First-principles data

## Mn$_2$Se$_3$O$_8$ in C2/c
r²SCAN results
net moment: 0.00 μB/atom

## CuIn$_2$SnO$_6$ in P$\bar{6}$m2
r²SCAN results
net moment: 0.12 μB/atom

## NiCoAl in F$\bar{4}$3m, ε$_{biax}$ = -2.25% in the (001) plane
GGA-PBE results
remark: doubtful
net moment: 0.43 μB/atom

## CaAlVO$_5$ in P3$_1$21
r²SCAN results
net moment: 0.00 μB/atom

## VTi$_2$ZrN$_4$ in P2/m, ε$_{biax}$ = -2% in the (010) plane
GGA-PBEsol results
net moment: 0.04 μB/atom

## MnNiAsBr in P3m1, P = 16 GPa
GGA-PBE results
net moment: 0.72 μB/atom

## FeSb in P6$_3$/mmc
GGA-PBEsol results
net moment: 0.57 μB/atom

## FePdAgIn in F$\bar{4}$3m, P = 4 GPa
AM05 results
net moment: 0.78 μB/atom

## V$_2$CrCSb in Cmcm
GGA-PBE results
net moment: 0.00 μB/atom

## SrLaFe$_2$O$_6$ in P4/mmm
GGA-PBEsol results
net moment: 0.63 μB/atom

## Co$_2$Ag$_2$AlAs in P3m1
GGA-PBE results
remark: doubtful
net moment: 0.06 μB/atom

## RhCu in P$\bar{6}$m2
LDA results
net moment: 0.08 μB/atom